Calculated properties

ordered SiTe0.5Se1.5 (space group Cm, #8) / r2SCAN + spin-orbit coupling / undoped Seebeck coefficient at 900 K in the density-of-states scattering model: -822 μV K⁻¹
MnAlSi (space group I4mm) / r2SCAN + spin-orbit coupling (remark: The undoped crystal's own electrons and holes change the coefficient by 10 μV/K or more up to 10¹⁸ per cm³ at 600 K and up to 10¹⁹ at 900 K, and the second set's often at heavier doping and lower temperature too. Those values, of which some even have their sign reversed, hang on the gap, and on giving electrons and holes the same relaxation time. HSE06 gives these bands a gap of 2.00 eV) / undoped Seebeck coefficient at 600 K in the density-of-states scattering model: 272 μV K⁻¹ / undoped Seebeck coefficient at 900 K in the density-of-states scattering model: 140 μV K⁻¹
Hf2ZrPt4Sb4 (space group I-42m), electrons / r2SCAN + spin-orbit coupling (remark: The undoped crystal's own electrons and holes change the coefficient by 10 μV/K or more up to 10¹⁸ per cm³ at 900 K, and the second set's often at heavier doping and lower temperature too. Those values hang on the gap, and on giving electrons and holes the same relaxation time. HSE06 gives these bands a gap of 1.33 eV) / S (600 K, doping 1e+18 cm⁻³): -660 μV K⁻¹ / S (600 K, doping 1e+19 cm⁻³): -464 μV K⁻¹ / S (600 K, doping 1e+20 cm⁻³): -282 μV K⁻¹ / S (600 K, doping 1e+21 cm⁻³): -132 μV K⁻¹
Sc5Bi4Te (space group I4/m) / r²SCAN / plasma frequency ω_p: 3.0 eV / root-mean-square Fermi velocity: 0.56 ×10⁶ m/s / N_↑(E_F) + N_↓(E_F): 0.29 per eV per atom / λ: 0.16 / electron-phonon coupling parameter for transport: 0.20 / phonon energy ħω where cumulative λ_tr(ω) reaches λ_tr/2: 21 meV
barium strontium zirconium oxide (BaSr2ZrO5) (space group Immm, #71) / HSE / high-frequency dielectric constant: 3.67 / refractive index: 1.92 / birefringence: 0.023 / reflectance in the transparent region below the gap: 0.099 / optical polarizability: 16.8 Å³ per formula unit
gamma-SeO2 / r2SCAN and r2SCAN+rVV10 / n (E ∥ a): 2.165 / refractive index for light polarized along the b axis: 1.975 / n_c: 1.830; vs measured: SeO2 (P42/mbc): refractive index = 1.76 (at 589 nm, in the basal plane), refractive index = 1.76 (at 589 nm)
strontium iridium oxide (SrIrO4) (space group Pbcm, #57) / r²SCAN / average self-force constant of Sr: 103 N/m / average self-force constant of Ir: 661 N/m / average self-force constant of O: 205 N/m
covellite CuS, holes / r2SCAN + spin-orbit coupling (remark: The undoped crystal's own electrons and holes change the coefficient by 10 μV/K or more up to 10²¹ per cm³ at 300 K, up to 10²¹ at 600 K and up to 10²¹ at 900 K, and the second set's often at heavier doping and lower temperature too. Those values hang on the overlap, and on giving electrons and holes the same relaxation time. r2SCAN can close a real gap. HSE06 gives these bands no gap) / S (900 K, doping 1e+18 cm⁻³): 24 μV K⁻¹ / S (900 K, doping 1e+19 cm⁻³): 24 μV K⁻¹ / S (900 K, doping 1e+20 cm⁻³): 24 μV K⁻¹ / S (900 K, doping 1e+21 cm⁻³): 21 μV K⁻¹
Mg2GeO4 (space group Pnma, #62) / r²SCAN / mean coefficient of linear thermal expansion at 100 K: 3.1 ×10⁻⁶ K⁻¹ / mean coefficient of linear thermal expansion at 200 K: 7.5 ×10⁻⁶ K⁻¹ / mean coefficient of linear thermal expansion at 300 K: 9.7 ×10⁻⁶ K⁻¹ / mean coefficient of linear thermal expansion at 400 K: 10.8 ×10⁻⁶ K⁻¹ / mean coefficient of linear thermal expansion at 500 K: 11.4 ×10⁻⁶ K⁻¹ / mean coefficient of linear thermal expansion at 700 K: 12.0 ×10⁻⁶ K⁻¹
baddeleyite-type HfO2, holes / r2SCAN + spin-orbit coupling / largest ratio of power factor to scattering time at 300 K: 14 ×10¹⁰ W/(m K² s) / largest ratio of power factor to scattering time at 600 K: 29 ×10¹⁰ W/(m K² s) / largest ratio of power factor to scattering time at 900 K: 41 ×10¹⁰ W/(m K² s)
β′-LiNiPO4, at 300 K / r2SCAN+U / phonon frequency at which cumulative κ_lat reaches 50% of the total: 97 cm⁻¹ / phonon frequency at which cumulative κ_lat reaches 90% of the total: 205 cm⁻¹
BaAgAuGeS4 (space group C2, #5) / r2SCAN+rVV10 / calculated smallest same-k valence-to-conduction gap with SOC: 0.89 eV